Computed values

Task: estimate the r²SCAN with semicore states result for a Ga atom (bonded to 5 O at 1.82 to 2.34 Å) in amorphous InGaO_x (In/Ga = 1/5) (sample 4, generated by quenching, no defect introduced) (remark: such values missed their lab check; a learned potential made the glass; the sign means little, as η is near 1).
Answer: gallium-71 quadrupolar coupling C_Q 30.1 MHz

Task: estimate the LAK on r²SCAN geometries result for a Ga atom (bonded to 4 O; 3.56 Å from the defect) at interstitial H (charge -1; as a hydroxyl; nearest metals Ga at 2.4 Å, Ga at 2.6 Å, Ga at 2.6 Å, Ga at 2.7 Å and Ga at 2.8 Å) in amorphous form of Ga$_{2}$O$_{3}$ (remark: such values missed their lab check; a learned potential made the glass; metals trap two of the electrons; includes a lasting rearrangement of the glass).
Answer: gallium-71 quadrupolar coupling C_Q 5.3 MHz